DFT results

When InTiNb2O6 (space group P63/mcm) (start: PBEsol) is calculated with G0W0@PBEsol, the quasiparticle weight Z at the Fermi level by G0W0 from PBEsol is 0.6, the narrowing of the bands at the Fermi level by G0W0 from PBEsol is -4 % and the occupied bandwidth by G0W0 from PBEsol is 0.96 eV.